DFT results

| compound | system | functional | result |
|---|---|---|---|
| an isolated pair of neutral Be and Si atoms | lowest electronic state found | scalar-relativistic r2SCAN | energy of the next electron configuration found above the lowest (0.25 Å apart) 0.80 eV; energy of the next electron configuration found above the lowest (0.5 Å apart) 0.47 eV; energy of the next electron configuration found above the lowest (0.6 Å apart) 0.41 eV; energy of the next electron configuration found above the lowest (0.7 Å apart) 0.89 eV; energy of the next electron configuration found above the lowest (0.9 Å apart) 0.93 eV; energy of the next electron configuration found above the lowest (1 Å apart) 0.62 eV |
| single gas-phase pair of neutral Cd and La atoms | lowest electronic state found | scalar-relativistic r2SCAN | energy of the next electron configuration found above the lowest (0.9 Å apart) 0.07 eV; energy of the next electron configuration found above the lowest (1 Å apart) 0.10 eV; energy of the next electron configuration found above the lowest (1.1 Å apart) 0.41 eV; energy of the next electron configuration found above the lowest (1.2 Å apart) 0.57 eV; energy of the next electron configuration found above the lowest (1.3 Å apart) 0.45 eV; energy of the next electron configuration found above the lowest (1.4 Å apart) 0.20 eV |
| single gas-phase pair of neutral Kr and Re atoms | lowest electronic state found | scalar-relativistic r2SCAN | energy of the next electron configuration found above the lowest (2.6 Å apart) 0.84 eV; energy of the next electron configuration found above the lowest (2.8 Å apart) 0.91 eV |
| single gas-phase pair of neutral Ar and La atoms | lowest electronic state found | scalar-relativistic r2SCAN | energy of the next electron configuration found above the lowest (2.6 Å apart) 0.03 eV; energy of the next electron configuration found above the lowest (2.8 Å apart) 0.01 eV; energy of the next electron configuration found above the lowest (3 Å apart) 0.01 eV; energy of the next electron configuration found above the lowest (3.25 Å apart) 0.02 eV; energy of the next electron configuration found above the lowest (3.5 Å apart) 0.02 eV |
| single gas-phase pair of neutral Al and Ru atoms | lowest electronic state found | scalar-relativistic r2SCAN | energy of the next electron configuration found above the lowest (0.2 Å apart) 0.67 eV; energy of the next electron configuration found above the lowest (0.25 Å apart) 0.71 eV; energy of the next electron configuration found above the lowest (0.3 Å apart) 0.69 eV; energy of the next electron configuration found above the lowest (0.35 Å apart) 0.60 eV; energy of the next electron configuration found above the lowest (0.4 Å apart) 0.43 eV; energy of the next electron configuration found above the lowest (0.6 Å apart) 0.07 eV |
| an isolated pair of neutral Si and Sr atoms | lowest electronic state found | scalar-relativistic r2SCAN | energy of the next electron configuration found above the lowest (0.25 Å apart) 0.10 eV; energy of the next electron configuration found above the lowest (0.3 Å apart) 0.55 eV; energy of the next electron configuration found above the lowest (0.5 Å apart) 0.77 eV; energy of the next electron configuration found above the lowest (0.6 Å apart) 0.60 eV; energy of the next electron configuration found above the lowest (0.7 Å apart) 0.03 eV; energy of the next electron configuration found above the lowest (1 Å apart) 0.17 eV |
| single gas-phase pair of neutral Cd and Au atoms | lowest electronic state found | scalar-relativistic r2SCAN | energy of the next electron configuration found above the lowest (1.4 Å apart) 0.24 eV; energy of the next electron configuration found above the lowest (1.5 Å apart) 0.96 eV |
| single gas-phase pair of neutral Lu and Tl atoms | lowest electronic state found | scalar-relativistic r2SCAN | energy of the next electron configuration found above the lowest (0.45 Å apart) 0.12 eV; energy of the next electron configuration found above the lowest (0.5 Å apart) 0.87 eV; energy of the next electron configuration found above the lowest (0.6 Å apart) 0.33 eV; energy of the next electron configuration found above the lowest (0.7 Å apart) 0.14 eV; energy of the next electron configuration found above the lowest (0.8 Å apart) 0.03 eV; energy of the next electron configuration found above the lowest (0.9 Å apart) 0.03 eV |
| single gas-phase pair of neutral Rb and Y atoms | lowest electronic state found | scalar-relativistic r2SCAN | energy of the next electron configuration found above the lowest (1.1 Å apart) 0.07 eV; energy of the next electron configuration found above the lowest (1.2 Å apart) 0.35 eV; energy of the next electron configuration found above the lowest (1.3 Å apart) 0.64 eV; energy of the next electron configuration found above the lowest (1.4 Å apart) 0.43 eV; energy of the next electron configuration found above the lowest (1.5 Å apart) 0.16 eV; energy of the next electron configuration found above the lowest (1.6 Å apart) 0.02 eV |
| single gas-phase pair of neutral F and Ar atoms | lowest electronic state found | scalar-relativistic r2SCAN | energy of the next electron configuration found above the lowest (0.15 Å apart) 0.44 eV; energy of the next electron configuration found above the lowest (0.2 Å apart) 0.24 eV; energy of the next electron configuration found above the lowest (0.25 Å apart) 0.49 eV; energy of the next electron configuration found above the lowest (0.3 Å apart) 0.52 eV; energy of the next electron configuration found above the lowest (0.35 Å apart) 0.23 eV; energy of the next electron configuration found above the lowest (0.45 Å apart) 0.03 eV |
| an isolated pair of neutral Be and Co atoms | lowest electronic state found | scalar-relativistic r2SCAN | energy of the next electron configuration found above the lowest (1 Å apart) 0.06 eV; energy of the next electron configuration found above the lowest (1.5 Å apart) 0.92 eV; energy of the next electron configuration found above the lowest (1.6 Å apart) 0.47 eV |
| single gas-phase pair of neutral Mn and Fe atoms | lowest electronic state found | scalar-relativistic r2SCAN | energy of the next electron configuration found above the lowest (1.4 Å apart) 0.01 eV; energy of the next electron configuration found above the lowest (1.5 Å apart) 0.23 eV; energy of the next electron configuration found above the lowest (1.6 Å apart) 0.04 eV; energy of the next electron configuration found above the lowest (1.8 Å apart) 0.25 eV; energy of the next electron configuration found above the lowest (2 Å apart) 0.31 eV; energy of the next electron configuration found above the lowest (2.2 Å apart) 0.33 eV |
| single gas-phase pair of neutral Fe and As atoms | lowest electronic state found | scalar-relativistic r2SCAN | energy of the next electron configuration found above the lowest (0.25 Å apart) 0.47 eV; energy of the next electron configuration found above the lowest (0.3 Å apart) 0.99 eV; energy of the next electron configuration found above the lowest (0.35 Å apart) 0.47 eV; energy of the next electron configuration found above the lowest (0.45 Å apart) 0.70 eV; energy of the next electron configuration found above the lowest (0.5 Å apart) 0.19 eV; energy of the next electron configuration found above the lowest (0.8 Å apart) 0.86 eV |
| an isolated pair of neutral Zr and Hg atoms | lowest electronic state found | scalar-relativistic r2SCAN | energy of the next electron configuration found above the lowest (1.5 Å apart) 0.30 eV; energy of the next electron configuration found above the lowest (1.6 Å apart) 0.41 eV; energy of the next electron configuration found above the lowest (1.8 Å apart) 0.46 eV; energy of the next electron configuration found above the lowest (2 Å apart) 0.52 eV; energy of the next electron configuration found above the lowest (2.2 Å apart) 0.58 eV; energy of the next electron configuration found above the lowest (2.4 Å apart) 0.41 eV |
| single gas-phase pair of neutral Be and Na atoms | lowest electronic state found | scalar-relativistic r2SCAN | energy of the next electron configuration found above the lowest (0.05 Å apart) 0.68 eV; energy of the next electron configuration found above the lowest (0.07 Å apart) 0.05 eV; energy of the next electron configuration found above the lowest (0.1 Å apart) 0.18 eV; energy of the next electron configuration found above the lowest (0.125 Å apart) 0.07 eV; energy of the next electron configuration found above the lowest (0.15 Å apart) 0.34 eV; energy of the next electron configuration found above the lowest (0.2 Å apart) 0.73 eV |
| an isolated pair of neutral Y and Nb atoms | lowest electronic state found | scalar-relativistic r2SCAN | energy of the next electron configuration found above the lowest (0.3 Å apart) 0.83 eV; energy of the next electron configuration found above the lowest (0.4 Å apart) 0.36 eV; energy of the next electron configuration found above the lowest (1 Å apart) 0.41 eV; energy of the next electron configuration found above the lowest (1.2 Å apart) 0.14 eV; energy of the next electron configuration found above the lowest (1.4 Å apart) 0.49 eV; energy of the next electron configuration found above the lowest (1.5 Å apart) 0.58 eV |